Calculated properties

Calculations on thermal ALD of W on W(110) from WH2Cp2, then NH3, then H2 (doses: 10 Pa for 2 s then 100 Pa for 10 s then 100 Pa for 10 s, with 5 s purges) with a mean-field microkinetic model on RPBE//rev-vdW-DF2 (worse than guessing on published processes) (remark: this model missed its lab check; the precursor already loosens a ligand as it lands; the model has no sink for the precursor's carbon, so any that stays limits growth; saturation is unsure, as dense layers rebuild the surface; no growth of W, with solid WC favoured; that may be false, as this functional puts deposition too far uphill) yield a net number of W atoms deposited per unit area per cycle at 300 °C of 0.00 atoms/nm².